Computed values

compound; space group; functional; remark; formation energy [eV per atom]
Pd3Te2; Cmcm; PET-OMAD-S (machine-learned potential); -; -0.32
NbTi4Ge3; #140; PET-MAD-S 1.6 (machine-learned potential); -; -0.70
YSc2N; R-3m; SevenNet-0 (machine-learned potential); -; -1.05
Ba4Si2SeS7; #1; DFT (PBEsol); -; -1.66
Ge4SeTe2S; #8; DFT (PBEsol); -; -0.16
Zn8Cu3CoMn4; #69; SevenNet-0 (machine-learned potential); doubtful: it relaxed to a cell whose proportions differ from the given one's by over 8%; 0.02
Si2As2O; Cmc21; DFT-LDA; -; -0.77
Sc2PTe2; R-3m; r²SCAN-L; doubtful: it includes the strain energy of another functional's geometry; -1.24
Y5TeSe5; C2/m; TM; doubtful: it includes the strain energy of another functional's geometry; -1.83
Al4GaAs2Sb3; #119; r2SCAN meta-GGA; -; -0.35
Au3CuBa4As4; #44; GAM; doubtful: it includes the strain energy of another functional's geometry; -0.56
SrZrSbAsO8; Cm; HSE06 hybrid DFT; -; -2.17